Calculated properties

MnSiO3 (space group P21/c) / r²SCAN+U / mean Bader charge (Mn): 1.56 e / mean Bader charge (Si): 3.33 e / mean Bader charge (O): -1.63 e
Ca3PdAu (space group P21/c, #14) / r2SCAN / mean Bader charge (Ca): 1.31 e / mean Bader charge (Pd): -1.95 e / mean Bader charge (Au): -1.97 e
Ag2Te (space group P-3m1) / r²SCAN+rVV10 / mean Bader charge (Ag): 0.13 e / mean Bader charge (Te): -0.27 e
Li3Al2 (space group R-3m) / r2SCAN / mean Bader charge (Li): 0.84 e / mean Bader charge (Al): -1.26 e